Calculated properties

[r²SCAN] rhombohedral Nb3WC4 (space group #166), Mo_{W}, 1 in 4: density of states N(E) averaged over approximately E_F ± 0.4 eV = 0.370 states/eV per atom
[PBEsol] trigonal ScPtZn (space group #157), Sc_{Zn}^0, 27-atom cell: density of states N(E) averaged over approximately E_F ± 0.4 eV = 0.669 states/eV per atom
[r²SCAN] hexagonal UFe6Ge6 (space group #191), Si_{Ge} (site 3 of 3), 16.7% Si: density of states N(E) averaged over approximately E_F ± 0.4 eV = 0.717 states/eV per atom, spin polarization near E_F = 0.86 %, total spin magnetic moment of the cell = 15.73 μ_B, largest local magnetic moment (spin contribution) = 2.516 μ_B
[OFR2] rhombohedral W3Mo3Al2 (space group #155), Vac_{Mo}^0, 32-atom cell: density of states N(E) averaged over approximately E_F ± 0.4 eV = 0.502 states/eV per atom
[HSE06] TiIrRhAl (space group Imm2): density of states N(E) averaged over approximately E_F ± 0.4 eV = 0.210 states/eV per atom
[HISS] trigonal Zr3Pt2AuAl3 (space group #157), Vac_{Au}^0, 54-atom cell: density of states N(E) averaged over approximately E_F ± 0.4 eV = 0.406 states/eV per atom
[PBEsol] tetragonal UCu4Al8 (space group #139): density of states N(E) averaged over approximately E_F ± 0.4 eV = 0.697 states/eV per atom, spin polarization near E_F = 49.56 %, largest local magnetic moment (spin contribution) = 2.164 μ_B
[SCAN+rVV10] tetragonal Sc2IrAl (space group #123), Vac_{Sc}^0, 32-atom cell: density of states N(E) averaged over approximately E_F ± 0.4 eV = 0.471 states/eV per atom
[r²SCAN-L] trigonal Hf4TaSe10 (space group #164), Bi_{Hf} (site 1 of 2), 6.25% Bi: density of states N(E) averaged over approximately E_F ± 0.4 eV = 0.224 states/eV per atom
[PBEsol] cubic perovskite strontium ferrate(IV): density of states N(E) averaged over approximately E_F ± 0.4 eV = 0.240 states/eV per atom, spin polarization near E_F = -33.83 %, largest local magnetic moment (spin contribution) = 2.724 μ_B [experiment: ordered moment = 2.7 μB (cubic perovskite, for Fe, spiral order, near-stoichiometric oxygen)]
[rVV10] monoclinic SnPt2S2Se4 (space group #12), Cl_{Se} (next to 3 Pt), 1 in 12: density of states N(E) averaged over approximately E_F ± 0.4 eV = 0.275 states/eV per atom
[HLE17] tetragonal Ti4IrCo (space group #123), W_{Ti} (next to 4 Co, 1 Ir and 9 Ti), 1 in 16 (remark: doubtful): density of states N(E) averaged over approximately E_F ± 0.4 eV = 0.776 states/eV per atom, spin polarization near E_F = 8.36 %, total spin magnetic moment of the cell = 2.21 μ_B, largest local magnetic moment (spin contribution) = 1.358 μ_B